Mo₆PtGe (space group #200) was studied in DFT-r2SCAN, where its R(450 nm) equals 62 %, its R(550 nm) equals 66 %, its R(633 nm) equals 64 % and its R(650 nm) equals 63 %.
Sr₅Zn₄In (space group #123) was studied in DFT-r2SCAN, where its R(450 nm) equals 62 %, its R(550 nm) equals 63 %, its R(633 nm) equals 61 % and its R(650 nm) equals 61 %.
Within r2SCAN+rVV10, Sr₄Se₃ (space group #166) is found to have a R(450 nm) of 11 %, a R(550 nm) of 18 %, a R(633 nm) of 13 % and a R(650 nm) of 13 %.
Within DFT-r2SCAN, Y₁₂Rh₆In (space group #204) is found to have a R(450 nm) of 53 %, a R(550 nm) of 51 %, a R(633 nm) of 55 % and a R(650 nm) of 55 %.
ZrPt₆Zn (space group #123) was studied in DFT-r2SCAN, where its R(450 nm) equals 64 %, its R(550 nm) equals 57 %, its R(633 nm) equals 57 % and its R(650 nm) equals 57 %.
Within DFT-r2SCAN, LaRh₄B (space group #191) is found to have a R(450 nm) of 61 %, a R(550 nm) of 62 %, a R(633 nm) of 62 % and a R(650 nm) of 62 %.
Within DFT-r2SCAN, Ca2LaZn3 (space group Cmmm) is found to have a R(450 nm) of 56 %, a R(550 nm) of 61 %, a R(633 nm) of 60 % and a R(650 nm) of 60 %.
Within DFT-r2SCAN, Sr₂Rh₄Sb₃ (space group #64) is found to have a R(450 nm) of 40 %, a R(550 nm) of 50 %, a R(633 nm) of 50 % and a R(650 nm) of 50 %.
Within r2SCAN+rVV10, Y3GeTe2 (space group Immm) is found to have a R(450 nm) of 32 %, a R(550 nm) of 35 %, a R(633 nm) of 34 % and a R(650 nm) of 34 %.
Within DFT-r2SCAN, Mn6NiPdN2 (space group P4/mmm) is found to have a R(450 nm) of 44 %, a R(550 nm) of 48 %, a R(633 nm) of 49 % and a R(650 nm) of 49 %.
Within DFT-r2SCAN, Ti₄ZnSbN₂ (space group #187) is found to have a R(450 nm) of 56 %, a R(550 nm) of 56 %, a R(633 nm) of 56 % and a R(650 nm) of 56 %.
ZrSn₂ (space group #70) was studied in DFT-r2SCAN, where its R(450 nm) equals 55 %, its R(550 nm) equals 53 %, its R(633 nm) equals 53 % and its R(650 nm) equals 53 %.
Sr₃Ga₃Al₈ (space group #71) was studied in DFT-r2SCAN, where its R(450 nm) equals 65 %, its R(550 nm) equals 64 %, its R(633 nm) equals 61 % and its R(650 nm) equals 60 %.
Mg3In12Sn (space group P4/mmm) was studied in DFT-r2SCAN, where its R(450 nm) equals 90 %, its R(550 nm) equals 91 %, its R(633 nm) equals 91 % and its R(650 nm) equals 91 %.
CaPtZnSi₂ (space group #119) was studied in DFT-r2SCAN, where its R(450 nm) equals 46 %, its R(550 nm) equals 40 %, its R(633 nm) equals 36 % and its R(650 nm) equals 35 %.
FeCuP (space group #129) was studied in DFT-r2SCAN, where its R(450 nm) equals 43 %, its R(550 nm) equals 55 %, its R(633 nm) equals 59 % and its R(650 nm) equals 59 %.
Within DFT-r2SCAN, Ta₄WMo (space group #123) is found to have a R(450 nm) of 50 %, a R(550 nm) of 52 %, a R(633 nm) of 53 % and a R(650 nm) of 53 %.
SrPd₃Si₂ (space group #191) was studied in DFT-r2SCAN, where its R(450 nm) equals 43 %, its R(550 nm) equals 50 %, its R(633 nm) equals 51 % and its R(650 nm) equals 52 %.
Within DFT-r2SCAN, TiZn2Sn (space group P4/mmm) is found to have a R(450 nm) of 49 %, a R(550 nm) of 49 %, a R(633 nm) of 51 % and a R(650 nm) of 51 %.
Ca₂Rh₃AlSi₄ (space group #115) was studied in DFT-r2SCAN, where its R(450 nm) equals 41 %, its R(550 nm) equals 50 %, its R(633 nm) equals 67 % and its R(650 nm) equals 68 %.
ScFe₃Ge₂ (space group #191) was studied in DFT-r2SCAN, where its R(450 nm) equals 49 %, its R(550 nm) equals 50 %, its R(633 nm) equals 55 % and its R(650 nm) equals 54 %.
CrGa₄ (space group #229) was studied in DFT-r2SCAN, where its R(450 nm) equals 48 %, its R(550 nm) equals 53 %, its R(633 nm) equals 47 % and its R(650 nm) equals 47 %.
Within DFT-r2SCAN, VMoB₃ (space group #63) is found to have a R(450 nm) of 46 %, a R(550 nm) of 55 %, a R(633 nm) of 61 % and a R(650 nm) of 62 %.
Ni8Ir (space group I4/mmm) was studied in DFT-r2SCAN, where its R(450 nm) equals 69 %, its R(550 nm) equals 67 %, its R(633 nm) equals 70 % and its R(650 nm) equals 70 %.
Within DFT-r2SCAN, Ti₂VNi (space group #123) is found to have a R(450 nm) of 44 %, a R(550 nm) of 53 %, a R(633 nm) of 59 % and a R(650 nm) of 60 %.
KHPo (space group #6) was studied in r2SCAN+rVV10, where its R(450 nm) equals 26 %, its R(550 nm) equals 39 %, its R(633 nm) equals 39 % and its R(650 nm) equals 39 %.
Within DFT-r2SCAN, Sr2Au3Ga4Si2 (space group Cmmm) is found to have a R(450 nm) of 52 %, a R(550 nm) of 53 %, a R(633 nm) of 54 % and a R(650 nm) of 55 %.
Ca2Pd3PtAl4 (space group P-4m2) was studied in DFT-r2SCAN, where its R(450 nm) equals 60 %, its R(550 nm) equals 69 %, its R(633 nm) equals 75 % and its R(650 nm) equals 77 %.
Dy₃Rh₃Ga₈ (space group #71) was studied in DFT-r2SCAN, where its R(450 nm) equals 51 %, its R(550 nm) equals 51 %, its R(633 nm) equals 53 % and its R(650 nm) equals 53 %.
Within DFT-r2SCAN, La₂PtSn₂ (space group #12) is found to have a R(450 nm) of 47 %, a R(550 nm) of 49 %, a R(633 nm) of 50 % and a R(650 nm) of 50 %.
CaPt2Ga2 (space group P4/nmm) was studied in DFT-r2SCAN, where its R(450 nm) equals 55 %, its R(550 nm) equals 69 %, its R(633 nm) equals 69 % and its R(650 nm) equals 69 %.
Y4Ru3Rh (space group Pmmm) was studied in DFT-r2SCAN, where its R(450 nm) equals 36 %, its R(550 nm) equals 44 %, its R(633 nm) equals 49 % and its R(650 nm) equals 50 %.